{"formula": "dried amorphous SiO2, with strained, exposed Si and 1.4 free OH per nm²", "case": "surface Si atom (bonded to 4 O, and to N of the adsorbate; 1.5 Å below the adsorbate-free surface's top heavy atom) beside intact adsorbed benzotriazole, coverage 0.69 per nm²", "xc": "r²SCAN+rVV10", "remark": "one small patch, and a learned potential made the glass; the surface is metastable, as it has a lower form", "distance from Si to its nearest bonded O neighbour [Å]": 1.69, "d_max(Si–O) [Å]": 1.74, "Si–N bond length to the adsorbate [Å]": 1.89}